Computed values

Q: What does PBEsol barriers and modes in the five-frequency model give for a dilute solid solution of lead in copper held at 175 °C and −1.5 GPa (remark: positive pressure is hydrostatic tension)?
A: The solute diffusion coefficient as log₁₀ D (D in cm²/s) is -21.39.